Computed values

## bixbyite In2O3 (Ia-3, No. 206), interstitial arsenic atom (As_i), using elemental reference phases for the atomic chemical potentials
HSE06 hybrid DFT results
remark: a lower state may be missing; not checked against measurements
defect formation enthalpy with the Fermi energy at midgap: 0.59 eV
thermodynamically stable charge state at EF = E_VBM + Eg/2: 3 e
defect formation energy of the +3 charge state for EF at the valence band edge: -3.32 eV